Formula; Space group; Case; Theory; Remark; Result
alpha-quartz SiO2; P3221; F on O's site next to S on O's site, charge 0, spin 1/2, about C1 symmetry, nucleus: F with 1 Si at 1.58 Å, part of the defect, 2.88 Å from the atom with the most spin; PBEsol on HSE06 geometries; "this charge is never the stable one; in a test radical the isotropic part was over 25% off the all-electron value"; "isotropic ¹⁹F hyperfine coupling constant 0.65 MHz; axial component b of the fluorine-19 hyperfine interaction (A∥ = a_iso + 2b) 1.18 MHz"
the reaction N2H4* → 2 NH2* on Ir(111) precovered with 1.9 (Cp) per nm²; -; 1.61 nm² cell; r²SCAN+rVV10//rev-vdW-DF2; "the same calculation in rev-vdW-DF2 missed its lab check on clean surfaces' barriers; the layer has a lower arrangement that the search missed"; energy barrier for the surface reaction from the adsorbed initial state 0.42 eV
gaseous Ta(NH2)4I; -; -; ωB97X-D3(BJ); -; net dipole moment 5.43 D
gaseous TiH3; -; name: titanium trihydride; binary-encounter-Bethe (BEB) theory on Hartree-Fock orbitals with an ωB97M-V threshold; not checked against measurements; "total electron ionization cross section at 70 eV 5.41 Å²; total electron ionization cross section at 100 eV 5.12 Å²; total electron ionization cross section at 200 eV 3.97 Å²; total electron ionization cross section at 500 eV 2.32 Å²; total electron ionization cross section at 1000 eV 1.40 Å²"
complex of one oxygen vacancy and 2 hydrogen atoms near the m-HfO2(001)/a-SiO2 interface; -; 5.9 Å from interface 1, on the monoclinic HfO2 side; r2SCAN meta-GGA; "one site in one model; its depth differs with its charge; not checked against measurements"; "binding energy (positive if bound) relative to 2 separate atoms of interstitial H 4.7 Å into the monoclinic HfO2 (Fermi level at mid-gap of monoclinic HfO2) 2.41 eV; binding energy (positive if bound) relative to 2 separate atoms of interstitial H 4.7 Å into the monoclinic HfO2 (Fermi level at the CBM of monoclinic HfO2) 1.26 eV"
SiO2/GaN system (polar GaN orientations); -; "Si atom (bonded to 3 O at 1.58 to 1.60 Å and 1 F at 1.68 Å; bonded to the added F; 2.0 Å into the amorphous SiO2 from the interface at the Ga face (0001) of GaN) at an O vacancy with added F (charge 0; spin moment 1 μB; 1.0 Å into the amorphous SiO2 from the interface at the Ga face (0001) of GaN) in a stack"; r²SCAN ΔSCF on HSE06 geometries; "atoms' shifts narrowly missed their lab check; one small model of the interface; the mean of any spin-split line; the frozen core made Si's shifts 12% too large in test molecules"; Si 2p binding energy shift relative to the average inside the defect-free amorphous SiO2 0.21 eV
CHF3 adsorbed on bare In0.5Ga0.5As(110); -; coverage 0.69 per nm², intact; ωB97M-V//r²SCAN+rVV10; "the same calculation in r2SCAN+rVV10 missed its lab check; the alloy is an ordered stand-in"; Ead (negative values indicate attraction to the surface) -0.34 eV
gaseous Si(OSiH3)3(cyclo[C(CH2CH3)CHCHCHCH]); -; -; ωB97X-D3(BJ); -; net dipole moment 0.65 D
Si0.5Ge0.5(100) 2×1 with a single Cl bonded to each dimer atom; -; etch step H(g) → H (on the site's own Si), with the surface's Si-Ge parted (the first reaction of H• near the Si-Ge back bond of (*Ge)(*GeCl)(*Si)SiCl), in-plane supercell area: 1.22 nm2; r²SCAN+rVV10; one random arrangement of the alloy; "ZPVE correction to the adsorption energy before reaction 0.03 eV; zero-point contribution to the reaction energy, referenced to the separated reactants and taken to the product 0.20 eV"
a-SrTiO3; -; reaction Sr-O + HF → Sr-F + H-O of one molecule with one Sr-O bond, for cleavage of one typical Sr–O bond of length 2.65 Å, Sr center bound to 7 O, departing O bound to 1 Ti and 3 Sr, angles at O of 101°, 116° and 125° to the bond; r²SCAN+rVV10; "this method missed its lab check on reaction energies; a learned potential made the glass; other bonds change too; the search is unsure in glasses with a metal; the molecule falls apart with no barrier"; "ΔGr (T = 25 °C, pi = 1 bar for every gas) -0.54 eV; ΔGr (T = 400 °C, pi = 1 bar for every gas) 0.05 eV; ΔGr (T = 900 °C, pi = 1 bar for every gas) 0.81 eV"
SiH3CH3* → SiH2CH3* + H* on the Si-terminated Mo3Si(110) surface with 3.7 PF3/nm² preadsorbed; -; periodic surface cell of 1.35 square nanometres; rev-vdW-DF2; "this method missed its lab check on clean surfaces' barriers; the saddle has no imaginary mode on a rigid slab; the layer rearranges into a higher form than its reference, and a lower one may exist"; "apparent activation barrier, referenced to the gas-phase reactant -0.86 eV; TS energy shift, covered minus clean surface, gas-referenced 0.26 eV"
aqueous-phase deprotonation [TiO(C3H4O4)(H2O)4]²⁺ → [TiO(C3H3O4)(H2O)3]⁺ + H⁺ + H2O; -; ligand, in any protonation state: malonate; ωB97M-V/SMD//B3LYP-D4 with 12 explicit outer waters plus a DLPNO-CCSD(T) correction found without them; "the same calculation in ωB97M-V/SMD missed its lab check; the method's mean absolute error on like measurements is 1.9 log units"; pKa (25 °C) -3.9
amorphous oxide of In and Zn in the atomic ratio 1:1; -; "O atom (neighbours Zn at 1.93 Å (which has 3 O), In at 2.19 Å (6 O), In at 2.20 Å (6 O), In at 2.32 Å (5 O); 2.56 Å from the defect) at an O vacancy (charge +2; the missing O was bonded to 2 In and 2 Zn; nearest metals Zn at 2.4 Å, In at 2.5 Å, Zn at 2.7 Å, In at 2.8 Å and Zn at 2.9 Å)"; r²SCAN ΔSCF; "not checked against measurements; a learned potential made the glass; without the cell's charged background, about 0.2 eV higher per unit of positive charge"; O 1s core-level shift (CLS) from the mean O binding energy in the pristine film 0.42 eV
H-passivated Si(100)-2×1 (one H on every dimer atom) after H-to-Br exchange at an areal density of 3.4 nm⁻²; -; recoil ejection of SiBr from the surface, SiBr with 3 Si-Si bonds to the surface given 19.03 eV of translational energy straight out along the normal, its Si starting 2.07 Å under the highest atom, single run in a 1.18 nm² cell at 0 K; r²SCAN molecular dynamics; -; "F_restoring on SiBr at t = 9.03 fs 3.37 eV/Å; F_restoring on SiBr at t = 18.41 fs 4.55 eV/Å; F_restoring on SiBr at t = 28.05 fs 3.92 eV/Å; F_restoring on SiBr at t = 38.02 fs 2.67 eV/Å; F_restoring on SiBr at t = 50.13 fs 1.66 eV/Å; F_restoring on SiBr at t = 60.99 fs 1.70 eV/Å"
InP; -; O incorporated on the P sublattice (OP), net charge -1 e; HSE06 (partly with r²SCAN force constants) + T-matrix; "not checked against measurements; the defect's scattering is probably a little low; a charged defect's resonance can depend on the cell's size; from a small supercell, whose images affect the defect strongly"; frequency of the lowest phonon-scattering resonance, sharp or broad, determined from scattering phase shifts 1.7 THz
a-InGaZnO4; -; reaction In-O + H2S → In-SH + H-O of one molecule with one In-O bond, at one 2.07 Å bond picked for a low transition state and for a low product, with the attacked In bonded to 5 O, and the leaving O to 1 Zn, 2 Ga and 1 In at angles of 93°, 117° and 129° to the bond; r²SCAN+rVV10; "a learned potential made the glass; other bonds change too; the molecule splits at another bond first; the attacked bond doesn't fully break"; ZPE(products) − ZPE(free reactant molecule) − ZPE(empty glass) 0.18 eV
3C-SiC; F-43m; B on C's site next to P on Si's site, 3C polytype, charge +1, spin 1/2, about Cs symmetry, nucleus: B with 1 P at 1.86 Å and 3 Si at 1.95 to 2.02 Å, part of the defect and with the most spin; HSE06 hybrid DFT; probably depends on the cell's size; "¹¹B quadrupolar coupling constant CQ 1.64 MHz; EFG asymmetry parameter η 0.71; atomic spin population (Voronoi partitioning) 0.317 electrons; PAW-sphere s spin population of the atom 0.010 electrons; l = 1 component of the spin population in the atom's PAW sphere 0.181 electrons"
amorphous oxide of In and Ga in the atomic ratio 1:5; -; "O atom (bonded to 1 In and 2 Ga; 2.56 Å from the defect) at interstitial H (charge -1; as H on metal; nearest metals Ga at 1.7 Å, In at 1.8 Å, Ga at 2.3 Å, In at 2.8 Å and Ga at 3.6 Å)"; r2SCAN meta-GGA; "not checked against measurements; a learned potential made the glass; usually not the lowest form at this charge; without the cell's charged background, about 0.2 eV higher per unit of positive charge; with the core hole its sign may differ"; "initial-state O 1s core-level binding energy shift relative to the O average in the defect-free film 0.05 eV; initial-state contribution to the O 1s binding energy shift, referenced to the same atom with no defect present 0.16 eV"
lone Sb adatom on stepped Ti(0001) at the B step (triangular microfacet); -; -; transition-state theory on RPBE with PBEsol's prefactor; the same calculation in r2SCAN+rVV10 missed its lab check on barriers; "hop frequency per pathway along the bottom of the step at 25 °C 8.1e+07 s⁻¹; hop frequency per pathway along the bottom of the step at 100 °C 6.4e+08 s⁻¹; hop frequency per pathway along the bottom of the step at 250 °C 6.7e+09 s⁻¹; hop frequency per pathway along the bottom of the step at 400 °C 2.5e+10 s⁻¹"
C; Fd-3m; Be on C's site next to a vacancy of C, in its lowest form at each charge; HSE06 hybrid DFT; -; "ΔV_rel (q = -2, EF = EV) 1.8 Å^3; relaxation volume for q = -2, EF at the CBM 0.1 Å^3; formation energy shift per percent of tensile biaxial (001) strain, q = -2, at EF = EV -93 meV/%; minimum ∂E_form/∂ε over orientations, uniaxial tension along [110] with lateral relaxation, charge state -2, Fermi level at Ev -137 meV/%; upper limit over orientations of the formation energy vs. tensile strain slope, uniaxial stress along [110], charge -2, Fermi energy at the valence band edge 45 meV/%"
HfO2; Pca21; Sc on Hf's site next to Ti on Hf's site, charge 0, spin 1/2, about C1 symmetry, nucleus: Ti with 7 O at 1.98 to 2.28 Å, part of the defect, 2.03 Å from the atom with the most spin; DD-PBE0 on HSE06 geometries; "transition-metal guests' couplings missed their lab check; a lower, rearranged state exists; much of the isotropic part may be the PAW potential's error; the electron may be partly the host's own; the orbital term is left out, and may be large"; A_iso(⁴⁷Ti) 3.96 MHz
P42/nmc tetragonal ZrO2, Sc on 12.5% of cation sites, compensating O vacancies on 3.12% of O sites; -; on a (111) polar-phase template at -2% epitaxial strain, in its own energetically favored orientation, one Zr28Sc4O62 quasirandom configuration; HSE06 on r²SCAN+rVV10 geometries; the same calculation in r2SCAN+rVV10 missed its lab check; energy relative to the antipolar Pbca film -30.3 meV per formula unit
Al2O3/4H-SiC(0001); -; "Al atom (bonded to 3 O at 1.83 to 1.84 Å and 1 Al at 2.74 Å; 1.6 Å from the defect's centre; 4.3 Å into the amorphous Al2O3 from the interface at the Si face (0001) of 4H-SiC) at an O vacancy (charge 0; 2.9 Å into the amorphous Al2O3 from the interface at the Si face (0001) of 4H-SiC) in a stack"; PBEsol ΔSCF on HSE06 geometries; "atoms' shifts narrowly missed their lab check; one small model of the interface; the frozen core made Al's shifts 12% off in test molecules"; "Al 2p binding energy shift relative to the average inside the defect-free amorphous Al2O3 -0.98 eV; initial-state Al 2p CLS vs. the mean line of the defect-free a-Al2O3 interior -0.34 eV; Al 2p binding energy shift arising from final-state effects, relative to the average line inside the amorphous Al2O3 in the absence of the defect -0.64 eV"
bare wurtzite ZnO(10-10); -; ordered monolayer of the carboxylic acid C7HF5O2 (R-COOH → RCOO* + H*, R = pentafluorophenyl, H* on a surface anion), 2.98 molecules per nm², 1 per cell; optB88-vdW on rev-vdW-DF2 geometries; "this kind of calculation missed its lab check; such changes were mostly too negative"; work function change upon coating (vacuum level shift, no band bending) 0.07 eV